First-principles data

With PBEsol, we obtain for Si: the Si(001) surface with 1 B, 1 P and 1 H added, and 1 Si removed, structure f026c5 an energy relative to the initial configuration of -1.13 eV.